{"compound": "rock-salt CsCl", "space_group": "Fm-3m", "method": "PW91", "remark": "doubtful: it includes the strain energy of another functional's geometry", "total energy with respect to the CsCl structure type [meV/atom]": -53.56}